Computed values

LiMnN [No. 31], lattice fixed to that of LiFeN / PBEsol / net magnetization 0.29 μB/atom
KRbNaHoF6 [No. 129] / r²SCAN / net magnetization 0.40 μB/atom
CeV2 [No. 191], lattice fixed to that of LuV2 / r²SCAN / net magnetization 0.37 μB/atom
Ta2Fe3Co [No. 194] / N12 / net magnetization 0.40 μB/atom
FeCo2PtN [No. 123] / PBEsol / net magnetization 1.18 μB/atom
VTe2 [P63mc], +0.75% biaxial strain in the (0001) plane / rev-vdW-DF2 (remark: doubtful) / net magnetization 0.27 μB/atom
Zr4CrN5 [No. 166] / LDA / net magnetization 0.19 μB/atom
C10H8Cl2CuI2N2 [No. 2], under uniaxial strain of +1.5% in the [100] direction / r²SCAN / net magnetization 0.04 μB/atom
PtNiF2 [No. 166], +3.6% (0001) biaxial strain, out-of-plane dimension fixed / rev-vdW-DF2 / net magnetization 0.52 μB/atom
Cr2OTeBr2 [No. 59], at a pressure of 1 GPa / HSE12 / net magnetization 1.06 μB/atom
CaMn2P2 [No. 139], opposite spins on successive (100) layers / r²SCAN / net magnetization 0.00 μB/atom
NbCo6Ti5 [Cmmm] / r²SCAN / net magnetization 0.54 μB/atom
FePdS2 [No. 187], at a pressure of 8 GPa / PBEsol (remark: doubtful) / net magnetization 0.13 μB/atom
RhCo5 [No. 189] / WC / net magnetization 1.50 μB/atom
FeCo4In5 [No. 123] / PBEsol / net magnetization 0.33 μB/atom
CdNi5 [Cmmm] / r²SCAN / net magnetization 0.47 μB/atom